Simulation summary

| formula | symmetry | case | method | remark | result |
|---|---|---|---|---|---|
| CoSmGe | No. 62 | neutral Co-site vacancy (V_Co), under cobalt-rich conditions | r2SCAN | - | formation energy of the unrelaxed defect 0.60 eV; change in total magnetic moment excluding 4f moments 1.1 μ_B |
| Ag2RhF6 | P42/mnm | neutral F vacancy, site 4f at 0.27 0.27 0, F-rich | r2SCAN | - | formation energy of the unrelaxed defect 3.21 eV; change in total magnetic moment -1 μ_B |
| InNi4Zr | No. 216 | neutral Ni-site vacancy (V_Ni), under nickel-rich conditions | r2SCAN | - | formation energy of the unrelaxed defect 1.64 eV |
| dicalcium ruthenate | No. 14 | neutral Ca-site vacancy (V_Ca), under calcium-rich conditions | r2SCAN | - | formation energy of the unrelaxed defect 6.99 eV; change in total magnetic moment 2 μ_B |
| C14H20N2NaO2P | Cc | neutral O vacancy, site 4a at 0.49 0.06 0.48, O-rich | r2SCAN+rVV10 | - | formation energy of the unrelaxed defect 5.15 eV; change in total magnetic moment 0.0 μ_B |
| InSc2S | No. 166 | neutral S-site vacancy (V_S), under sulfur-rich conditions | r2SCAN | - | formation energy of the unrelaxed defect 5.06 eV; change in total magnetic moment 0.0 μ_B |
| L12 LaSn3 | Pm-3m | neutral Sn vacancy, Sn-rich | r2SCAN | - | formation energy of the unrelaxed defect 0.60 eV |
| antiperovskite AlGd3C | - | neutral C-site vacancy (V_C), under carbon-rich conditions | r2SCAN | - | formation energy of the unrelaxed defect 1.10 eV; change in total magnetic moment 0.2 μ_B |
| monoclinic lanthanum orthotantalate | No. 14 | neutral Ta-site vacancy (V_Ta), under tantalum-rich conditions | r2SCAN | - | formation energy of the unrelaxed defect 20.15 eV; change in total magnetic moment 1 μ_B |
| PdCr3N | No. 115 | neutral N-site vacancy (V_N), under nitrogen-rich conditions | r2SCAN | - | formation energy of the unrelaxed defect 2.86 eV; change in total magnetic moment 0.0 μ_B |
| ScMn3Mg2S8 | No. 12 | neutral S-site vacancy (V_S), Wyckoff position 4i (0.24, 0, 0.22), S-rich limit | r2SCAN | - | formation energy of the unrelaxed defect 2.07 eV; change in total magnetic moment -0.6 μ_B |
| Y2SrF8 | No. 12 | neutral Y-site vacancy (V_Y), under yttrium-rich conditions | r2SCAN | - | formation energy of the unrelaxed defect 21.65 eV; change in total magnetic moment 1 μ_B |
| beta-molybdenum monoboride | - | neutral Mo-site vacancy (V_Mo), under molybdenum-rich conditions | r2SCAN | - | formation energy of the unrelaxed defect 2.39 eV; change in total magnetic moment 0.0 μ_B |
| BiTb2O2 | No. 139 | neutral Tb-site vacancy (V_Tb), under terbium-rich conditions | r2SCAN | - | formation energy of the unrelaxed defect 9.12 eV |
| silver metasilicate | No. 19 | neutral Si-site vacancy (V_Si), under silicon-rich conditions | r2SCAN | ends as Ag on Si's site beside a vacancy of Ag | formation energy of the unrelaxed defect 14.23 eV; change in total magnetic moment 2 μ_B |
| V3B4 | Immm | neutral V vacancy, site 2a at 0 0 0, V-rich | r2SCAN | - | formation energy of the unrelaxed defect 3.67 eV; change in total magnetic moment 0.0 μ_B |